- MoCp(CO)2(NO) adsorbed on Mo(321): rev-vdW-DF2 (remark: this method missed its lab check on binding energies) G_ads (harmonic), 10 Pa, 200 °C -4.73 eV, G_ads (harmonic), 10 Pa, 300 °C -4.38 eV, G_ads (harmonic), 10 Pa, 400 °C -4.04 eV
- Al(Me-amd)(CH3)2 adsorbed on Al-terminated θ-CuAl2(001), Me-amd: N,N'-dimethylacetamidinate: optB88-vdW//rev-vdW-DF2 (remark: the same calculation in rev-vdW-DF2 missed its lab check on binding energies; some starts fell apart, so it may be short-lived) G_ads (harmonic), 10 Pa, 200 °C -0.20 eV, G_ads (harmonic), 10 Pa, 300 °C 0.16 eV, G_ads (harmonic), 10 Pa, 400 °C 0.51 eV
- MoOI3 adsorbed on Si-terminated t-MoSi2(112): RPBE//rev-vdW-DF2 (remark: the same calculation in rev-vdW-DF2 missed its lab check on binding energies; some starts fell apart, so it may be short-lived) G_ads (harmonic), 10 Pa, 200 °C -0.62 eV, G_ads (harmonic), 10 Pa, 300 °C -0.31 eV, G_ads (harmonic), 10 Pa, 400 °C 0.00 eV
- CH3CHCH2 adsorbed on Si-terminated PtSi(011) (axes b < a < c): rev-vdW-DF2 (remark: this method missed its lab check on binding energies) G_ads (harmonic), 10 Pa, 200 °C -0.36 eV, G_ads (harmonic), 10 Pa, 300 °C -0.08 eV, G_ads (harmonic), 10 Pa, 400 °C 0.19 eV
- CH3OH/Rh(211) adsorption system: rev-vdW-DF2 (remark: this method missed its lab check on binding energies) G_ads (harmonic), 10 Pa, 200 °C 0.34 eV, G_ads (harmonic), 10 Pa, 300 °C 0.57 eV, G_ads (harmonic), 10 Pa, 400 °C 0.79 eV
- BH2OH/Ru(0001) adsorption system: r2SCAN+rVV10//rev-vdW-DF2 (remark: the same calculation in rev-vdW-DF2 missed its lab check on binding energies) G_ads (harmonic), 10 Pa, 200 °C -1.28 eV, G_ads (harmonic), 10 Pa, 300 °C -1.01 eV, G_ads (harmonic), 10 Pa, 400 °C -0.75 eV
- single-atom F adsorbate on the W(110) facet: RPBE//rev-vdW-DF2 (remark: the same calculation in rev-vdW-DF2 missed its lab check on binding energies) G_ads (harmonic), 10 Pa, 200 °C -3.53 eV, G_ads (harmonic), 10 Pa, 300 °C -3.32 eV, G_ads (harmonic), 10 Pa, 400 °C -3.11 eV
- AlCpCl2 adsorbed on Al-terminated Al3Ti(110): optB88-vdW//rev-vdW-DF2 (remark: the same calculation in rev-vdW-DF2 missed its lab check on binding energies) G_ads (harmonic), 10 Pa, 200 °C -0.82 eV, G_ads (harmonic), 10 Pa, 300 °C -0.54 eV, G_ads (harmonic), 10 Pa, 400 °C -0.27 eV
- WOF2 adsorbed on Si-terminated t-WSi2(112): RPBE//rev-vdW-DF2 (remark: the same calculation in rev-vdW-DF2 missed its lab check on binding energies; some starts fell apart, so it may be short-lived) G_ads (harmonic), 10 Pa, 200 °C -0.96 eV, G_ads (harmonic), 10 Pa, 300 °C -0.67 eV, G_ads (harmonic), 10 Pa, 400 °C -0.39 eV
- CH3CCH adsorbed on Al/Sc-terminated Al3Sc(111): optB88-vdW//rev-vdW-DF2 (remark: the same calculation in rev-vdW-DF2 missed its lab check on binding energies) G_ads (harmonic), 10 Pa, 200 °C -0.96 eV, G_ads (harmonic), 10 Pa, 300 °C -0.70 eV, G_ads (harmonic), 10 Pa, 400 °C -0.44 eV
- Al(CH3)2Cp adsorbed on Al/Rh-terminated RhAl(110): r2SCAN+rVV10//rev-vdW-DF2 (remark: the same calculation in rev-vdW-DF2 missed its lab check on binding energies) G_ads (harmonic), 10 Pa, 200 °C -1.23 eV, G_ads (harmonic), 10 Pa, 300 °C -0.90 eV, G_ads (harmonic), 10 Pa, 400 °C -0.57 eV
- CH3NC(CH3)NCH2/NiAl(110) with mixed Al/Ni termination: RPBE//rev-vdW-DF2 (remark: the same calculation in rev-vdW-DF2 missed its lab check on binding energies) G_ads (harmonic), 10 Pa, 200 °C 0.53 eV, G_ads (harmonic), 10 Pa, 300 °C 0.83 eV, G_ads (harmonic), 10 Pa, 400 °C 1.13 eV
- SiCl3CH3 adsorbed on Si-terminated IrSi(011) (axes b < a < c): r2SCAN+rVV10//rev-vdW-DF2 (remark: the same calculation in rev-vdW-DF2 missed its lab check on binding energies) G_ads (harmonic), 10 Pa, 200 °C 0.63 eV, G_ads (harmonic), 10 Pa, 300 °C 0.87 eV, G_ads (harmonic), 10 Pa, 400 °C 1.10 eV
- CH3NH2/TiN(100) with mixed N/Ti termination: r2SCAN+rVV10//rev-vdW-DF2 (remark: the same calculation in rev-vdW-DF2 missed its lab check on binding energies) G_ads (harmonic), 10 Pa, 200 °C 0.14 eV, G_ads (harmonic), 10 Pa, 300 °C 0.38 eV, G_ads (harmonic), 10 Pa, 400 °C 0.63 eV
- adsorbed TiI3 on Si-terminated C54-TiSi2(111): optB88-vdW//rev-vdW-DF2 (remark: the same calculation in rev-vdW-DF2 missed its lab check on binding energies) G_ads (harmonic), 10 Pa, 200 °C -1.37 eV, G_ads (harmonic), 10 Pa, 300 °C -1.09 eV, G_ads (harmonic), 10 Pa, 400 °C -0.81 eV
- SiH3F adsorbed on Ni/Si-terminated NiSi(111): optB88-vdW//rev-vdW-DF2 (remark: the same calculation in rev-vdW-DF2 missed its lab check on binding energies) G_ads (harmonic), 10 Pa, 200 °C 0.72 eV, G_ads (harmonic), 10 Pa, 300 °C 0.92 eV, G_ads (harmonic), 10 Pa, 400 °C 1.13 eV
- CH3CH2OH adsorbed on Cu(111): optB88-vdW//rev-vdW-DF2 (remark: the same calculation in rev-vdW-DF2 missed its lab check on binding energies) G_ads (harmonic), 10 Pa, 200 °C 0.61 eV, G_ads (harmonic), 10 Pa, 300 °C 0.84 eV, G_ads (harmonic), 10 Pa, 400 °C 1.07 eV
- HN(CH3)2* on Si-terminated NbSi2(10-12): optB88-vdW//rev-vdW-DF2 (remark: the same calculation in rev-vdW-DF2 missed its lab check on binding energies) G_ads (harmonic), 10 Pa, 200 °C 0.10 eV, G_ads (harmonic), 10 Pa, 300 °C 0.35 eV, G_ads (harmonic), 10 Pa, 400 °C 0.60 eV
- CH3CHCH2/Ir(211) adsorption system: optB88-vdW//rev-vdW-DF2 (remark: the same calculation in rev-vdW-DF2 missed its lab check on binding energies) G_ads (harmonic), 10 Pa, 200 °C -0.67 eV, G_ads (harmonic), 10 Pa, 300 °C -0.41 eV, G_ads (harmonic), 10 Pa, 400 °C -0.14 eV